Computed values

Nb2Pt2S7Te [Pm] by r2SCAN => calculated minimum direct band gap 0.512 eV
rubidium calcium manganese telluride Rb2CaMn2Te4 [C2/m] by PET-OMat-S (machine-learned potential) (remark: without LO-TO splitting) => maximum zone-center phonon frequency (no LO-TO splitting) 210 cm^-1
barium lead telluride BaPb2Te3 [P-3m1] by HLE17 => average electron effective mass 0.34 m_e
Na3Ba3As2Bi [P-62m] by BEEF-vdW => calculated minimum direct band gap 0.683 eV